{"compound": "In4Al3Sb3As4", "space_group": "No. 160", "method": "PET-OMat-S (machine-learned potential)", "remark": "without LO-TO splitting", "highest phonon wavenumber at q = 0 (without LO–TO splitting) [cm-1]": 343}
{"compound": "intermetallic Ta3Sn", "space_group": "No. 63", "method": "DFT-PBEsol", "remark": "without LO-TO splitting", "highest phonon wavenumber at q = 0 (without LO–TO splitting) [cm-1]": 210}
{"compound": "Mg2GaPN4", "space_group": "No. 31", "system": "-1.6% biaxial strain parallel to (001)", "method": "DFT-r2SCAN", "remark": "without LO-TO splitting", "highest phonon wavenumber at q = 0 (without LO–TO splitting) [cm-1]": 946}
{"compound": "CuBC4N4", "space_group": "No. 215", "system": "+2.4% biaxial strain parallel to (111)", "method": "N12", "remark": "without LO-TO splitting", "highest phonon wavenumber at q = 0 (without LO–TO splitting) [cm-1]": 2357}
{"compound": "intermetallic VGa", "space_group": "No. 63", "method": "DFT-r2SCAN", "remark": "without LO-TO splitting", "highest phonon wavenumber at q = 0 (without LO–TO splitting) [cm-1]": 320}
{"compound": "vanadium gallium fluoride (VGaF6)", "space_group": "No. 148", "method": "DFT-PBEsol", "remark": "without LO-TO splitting", "highest phonon wavenumber at q = 0 (without LO–TO splitting) [cm-1]": 627}
{"compound": "NaBaAgVSe4", "space_group": "No. 82", "method": "SevenNet-0 (machine-learned potential)", "remark": "without LO-TO splitting", "highest phonon wavenumber at q = 0 (without LO–TO splitting) [cm-1]": 269}
{"compound": "cesium sodium palladium hydride (CsNaPdH2)", "space_group": "No. 107", "system": "-1.5% biaxial strain parallel to (001)", "method": "r²SCAN+D3(BJ)-ATM", "remark": "without LO-TO splitting", "highest phonon wavenumber at q = 0 (without LO–TO splitting) [cm-1]": 1769}